Calculated properties

crystal  space group  system  method  result
cubic CsCdCl<sub>3</sub>  No. 221  neutral cadmium-site vacancy (V<sub>Cd</sub>), 40-atom supercell, referenced to the pure elements  r²SCAN+rVV10  E<sub>f</sub> 5.63 eV
Ru2CoNi2Al3  R3m  (11-20) surface, 6.1 Å film  DFT (r2SCAN)  vacuum work function 4.81 eV
LaYAgZn  No. 216  -  DFT (r2SCAN)  enthalpy of formation -0.30 eV atom⁻¹
BaCoO<sub>3</sub>  No. 63  -  DFT (r2SCAN)  enthalpy of formation -1.91 eV atom⁻¹